Crystal & Space group & Functional & Remark & Formation enthalpy [eV/atom] \\
\hline
VMo & Pmmn, no. 59 & PET-OMat-S (machine-learned potential) & - & -0.1 \\
Mg2HgZnSe2S2 & C2, no. 5 & PBEsol & - & -0.9 \\
Ti2Cr2Al7Ga5 & I-42m, no. 121 & MACE-MPA-0 (machine-learned potential) & - & -0.2 \\
ZrTi3S4Se4 & Cm, no. 8 & rVV10 & - & -1.3 \\
CaPdGa2Ge & I4mm, no. 107 & LDA & doubtful: it includes the strain energy of another functional's geometry & -0.6 \\
MgBeGe2P3Sb & P1, no. 1 & SevenNet-l3i5 (machine-learned potential) & - & -0.2 \\
RuSn4 & Ccce & optB86b-vdW & doubtful: it includes the strain energy of another functional's geometry & -0.1 \\
Co6Pd3PtNi6 & Fmm2, no. 42 & PBEsol & - & 0.0 \\